Simulation summary

aqueous conversion of [Mg(SO4)(H2O)5] (octahedral, singlet, ligand bound by 1 sulfuryl O) to [Mg(SO4)(H2O)4] (trigonal bipyramidal, singlet, ligand bound by 1 sulfuryl O), balanced by liquid water; ligand, in any protonation state: sulfate by r2SCAN-D4/SMD//B3LYP-D4 with no outer waters (remark: not checked against measurements) -> standard Gibbs energy difference (products − reactants) at 25 °C 18.6 kJ/mol
aqueous conversion of [Ge(H2PO4)2(OH)2(H2O)] (trigonal bipyramidal, singlet, ligand bound by 2 phosphoryl O, protonated at phosphoryl O ×4) to [Ge(H2PO4)2(OH)2] (tetrahedral, singlet, ligand bound by 2 phosphoryl O, protonated at phosphoryl O ×4), balanced by liquid water; ligand, in any protonation state: phosphate by PBE0-D3(BJ)/SMD//B3LYP-D4 with no outer waters (remark: not checked against measurements) -> standard Gibbs energy difference (products − reactants) at 25 °C -9.0 kJ/mol
aqueous conversion of [Co(C2H7NO)(H2O)4]²⁺ (octahedral, quartet, ligand bound by 1 alcohol OH and 1 amine N, protonated at coordinated alcohol O) to [Co(C2H7NO)(H2O)3]²⁺ (trigonal bipyramidal, quartet, ligand bound by 1 alcohol OH and 1 amine N, protonated at coordinated alcohol O), balanced by liquid water; ligand, in any protonation state: ethanolamine by r2SCAN-D4/SMD//B3LYP-D4 with no outer waters (remark: not checked against measurements) -> standard Gibbs energy difference (products − reactants) at 25 °C 21.6 kJ/mol
the aqueous conversion of [VO2(C3H4O4)(H2O)3]⁺ (distorted octahedral, singlet, ligand bound by 1 carboxyl O, protonated at carboxyl O ×2) to [VO(C3H4O4)(OH)2(H2O)]⁺ (octahedral, singlet, ligand bound by 2 carboxyl O, protonated at carboxyl O ×2), balanced by liquid water; ligand, in any protonation state: malonate by LC-ωPBE-D3(BJ)/SMD//B3LYP-D4 with no outer waters (remark: not checked against measurements) -> standard Gibbs energy difference (products − reactants) at 25 °C 0.3 kJ/mol
aqueous conversion of [Zn(H2PO4)2(H2O)3] (trigonal bipyramidal, singlet, ligand bound by 2 phosphoryl O, protonated at phosphoryl O ×4) to [Zn(H2PO4)2(H2O)4] (octahedral, singlet, ligand bound by 2 phosphoryl O, protonated at phosphoryl O ×4), balanced by liquid water; ligand, in any protonation state: phosphate by LC-ωPBE-D3(BJ)/SMD//B3LYP-D4 with no outer waters (remark: not checked against measurements) -> standard Gibbs energy difference (products − reactants) at 25 °C 9.7 kJ/mol
aqueous conversion of [RuO(HO2)2(O2)(H2O)] (trigonal bipyramidal, triplet, ligand bound by 3 O, protonated at O ×2) to [RuO(HO2)2(O2)] (trigonal bipyramidal, singlet, ligand bound by 4 O, protonated at O ×2), balanced by liquid water; ligand, in any protonation state: peroxide by LC-ωPBE-D3(BJ)/SMD//B3LYP-D4 with no outer waters (remark: not checked against measurements; a ligand is largely a radical, so the oxidation state is only formal) -> standard Gibbs energy difference (products − reactants) at 25 °C 14.7 kJ/mol
aqueous conversion of [Co(H3SiO4)(H2O)5]⁺ (octahedral, quartet, ligand bound by 1 O, protonated at O ×3) to [Co(H3SiO4)(H2O)4]⁺ (trigonal bipyramidal, quartet, ligand bound by 1 O, protonated at O ×3), balanced by liquid water; ligand, in any protonation state: silicate by PBE0-D3(BJ)/SMD//B3LYP-D4 with no outer waters (remark: not checked against measurements) -> standard Gibbs energy difference (products − reactants) at 25 °C 12.0 kJ/mol
the aqueous conversion of [Cr(HPO4)(H2O)5]⁺ (octahedral, quartet, ligand bound by 1 phosphoryl O, protonated at phosphoryl O) to [Cr(HPO4)(H2O)4]⁺ (octahedral, quartet, ligand bound by 2 phosphoryl O, protonated at phosphoryl O), balanced by liquid water; ligand, in any protonation state: phosphate by r2SCAN-D4/SMD//B3LYP-D4 with no outer waters (remark: not checked against measurements) -> standard Gibbs energy difference (products − reactants) at 25 °C 7.2 kJ/mol
aqueous conversion of [Fe(H2P2O7)(H2O)4]⁺ (octahedral, sextet, ligand bound by 2 phosphoryl O, protonated at phosphoryl O ×2) to [Fe(H2P2O7)(H2O)5]⁺ (octahedral, sextet, ligand bound by 1 phosphoryl O, protonated at phosphoryl O ×2), balanced by liquid water; ligand, in any protonation state: pyrophosphate by LC-ωPBE-D3(BJ)/SMD//B3LYP-D4 with no outer waters (remark: not checked against measurements) -> standard Gibbs energy difference (products − reactants) at 25 °C 11.7 kJ/mol
the aqueous conversion of [Ta(NH2O)(OH)4(H2O)] (distorted pentagonal bipyramidal, singlet, ligand bound by 1 O on N and 1 amine N) to [Ta(NH2OH)(OH)5] (octahedral, singlet, ligand bound by 1 O on N, protonated at amine N), balanced by liquid water; ligand, in any protonation state: hydroxylamine by ωB97M-V/SMD//B3LYP-D4 with no outer waters (remark: not checked against measurements) -> standard Gibbs energy difference (products − reactants) at 25 °C 12.3 kJ/mol
the aqueous conversion of [TaO(C2H4NO2)(OH)2(H2O)] (distorted octahedral, singlet, ligand bound by 1 amine N and 1 carboxyl O) to [Ta(C2H5NO2)(OH)5] (octahedral, singlet, ligand bound by 1 carboxyl O, protonated at amine N), balanced by liquid water; ligand, in any protonation state: glycinate by ωB97M-V/SMD//B3LYP-D4 with no outer waters (remark: not checked against measurements) -> standard Gibbs energy difference (products − reactants) at 25 °C 11.9 kJ/mol
the aqueous conversion of [Mn(CH2N5)(H2O)5]⁺ (octahedral, sextet, ligand bound by 1 ring N) to [Mn(CH2N5)(H2O)4]⁺ (trigonal bipyramidal, sextet, ligand bound by 1 ring N), balanced by liquid water; ligand, in any protonation state: 5-aminotetrazolate by LC-ωPBE-D3(BJ)/SMD//B3LYP-D4 with no outer waters (remark: not checked against measurements) -> standard Gibbs energy difference (products − reactants) at 25 °C 10.7 kJ/mol
aqueous conversion of [Ga(C6H4O2)2(H2O)]⁻ (trigonal bipyramidal, singlet, ligand bound by 4 phenolic O) to [Ga(C6H4O2)2]⁻ (tetrahedral, singlet, ligand bound by 4 phenolic O), balanced by liquid water; ligand, in any protonation state: catecholate by PBE0-D3(BJ)/SMD//B3LYP-D4 with no outer waters (remark: not checked against measurements) -> standard Gibbs energy difference (products − reactants) at 25 °C -0.6 kJ/mol
aqueous conversion of [Fe(H2NSO3)(H2O)5]²⁺ (octahedral, sextet, ligand bound by 1 sulfuryl O) to [Fe(H3NSO3)(OH)(H2O)4]²⁺ (octahedral, sextet, ligand bound by 1 sulfuryl O, protonated at amide N), balanced by liquid water; ligand, in any protonation state: sulfamate by LC-ωPBE-D3(BJ)/SMD//B3LYP-D4 with no outer waters (remark: not checked against measurements) -> standard Gibbs energy difference (products − reactants) at 25 °C 8.1 kJ/mol
the aqueous conversion of [Ti(C6H11NO4)(OH)2] (octahedral, singlet, ligand bound by 1 alcohol O, 1 alcohol OH, 1 amine N and 1 carboxyl O, protonated at coordinated alcohol O) to [Ti(C6H10NO4)(OH)(H2O)] (octahedral, singlet, ligand bound by 2 alcohol O, 1 amine N and 1 carboxyl O), balanced by liquid water; ligand, in any protonation state: bicinate by ωB97M-V/SMD//B3LYP-D4 with 12 explicit outer waters and a learned potential's vibrations (remark: not checked against measurements; unsure by about 10 kJ/mol) -> standard Gibbs energy difference (products − reactants) at 25 °C 8.0 kJ/mol
aqueous conversion of [In(C4H4O6)(H2O)4]⁺ (octahedral, singlet, ligand bound by 1 alcohol O and 1 carboxyl O, protonated at alcohol O and carboxyl O) to [In(C4H4O6)(H2O)3]⁺ (octahedral, singlet, ligand bound by 1 alcohol OH and 2 carboxyl O, protonated at alcohol O and coordinated alcohol O), balanced by liquid water; ligand, in any protonation state: L-tartrate by PBE0-D3(BJ)/SMD//B3LYP-D4 with no outer waters (remark: not checked against measurements) -> standard Gibbs energy difference (products − reactants) at 25 °C -0.5 kJ/mol
the aqueous conversion of [Hf(HPO4)(OH)4(H2O)]²⁻ (octahedral, singlet, ligand bound by 1 phosphoryl O, protonated at phosphoryl O) to [Hf(HPO4)(OH)4]²⁻ (octahedral, singlet, ligand bound by 2 phosphoryl O, protonated at phosphoryl O), balanced by liquid water; ligand, in any protonation state: phosphate by PBE0-D3(BJ)/SMD//B3LYP-D4 with no outer waters (remark: not checked against measurements) -> standard Gibbs energy difference (products − reactants) at 25 °C 8.3 kJ/mol
aqueous conversion of [TeF4(H2O)] (square pyramidal, singlet) to [TeF4(H2O)2] (octahedral, singlet), balanced by liquid water by ωB97M-V/SMD//B3LYP-D4 with 12 explicit outer waters and a learned potential's vibrations (remark: not checked against measurements; unsure by about 10 kJ/mol) -> standard Gibbs energy difference (products − reactants) at 25 °C 33.0 kJ/mol
the aqueous conversion of [Cu(C4H3O6)(H2O)3]⁻ (square pyramidal, doublet, ligand bound by 1 alcohol O and 1 carboxyl O, protonated at alcohol O) to [Cu(C4H4O6)(OH)(H2O)]⁻ (square pyramidal, doublet, ligand bound by 1 alcohol OH and 2 carboxyl O, protonated at alcohol O and coordinated alcohol O), balanced by liquid water; ligand, in any protonation state: L-tartrate by LC-ωPBE-D3(BJ)/SMD//B3LYP-D4 with no outer waters (remark: not checked against measurements) -> standard Gibbs energy difference (products − reactants) at 25 °C -5.8 kJ/mol
aqueous conversion of [Pb(C6H5N3)(H2O)4]²⁺ (roughly square pyramidal, singlet, ligand bound by 1 ring N, protonated at ring N) to [Pb(C6H5N3)(H2O)5]²⁺ (octahedral, singlet, ligand bound by 1 ring N, protonated at ring N), balanced by liquid water; ligand, in any protonation state: benzotriazole by PBE0-D3(BJ)/SMD//B3LYP-D4 with no outer waters (remark: not checked against measurements) -> standard Gibbs energy difference (products − reactants) at 25 °C 12.5 kJ/mol